Simulation summary

Ba3AsN [C2/m] / r²SCAN+rVV10 shifted to the HSE06 gap / calculated E_onset − Eg: 0.28 eV / direct absorption onset at α = 10 μm⁻¹: 2.20 eV / direct optical absorption coefficient α at λ = 589 nm: 7.6 per μm / ideal solar cell efficiency for a 0.5 μm thick absorber with direct absorption only: 23.4 %
Se2S [P1, no. 1] / r²SCAN+rVV10 / energy above the hull (EAH): 56 meV atom⁻¹ / E_coh per atom: 2.77 eV/atom / density: 3.69 g/cc
HfZr4N5 [I4/m, no. 87] / r2SCAN / ⟨q_Bader⟩(Hf): 2.12 e / ⟨q_Bader⟩(Zr): 1.96 e / ⟨q_Bader⟩(N): -1.99 e
Ru2GaSb [Fm-3m] / r2SCAN / V/N: 15.1 A^3/atom